Computed values

compound & theory & electronic permittivity & lowest optical vibration at Γ [cm⁻¹] & highest vibration at Γ, with the longitudinal shift [cm⁻¹] & mean frequency of the polar vibrations [cm⁻¹] \\
\hline
benitoite (BaTiSi3O9) & r²SCAN & 3.13 & 69 & 1135 & 145 \\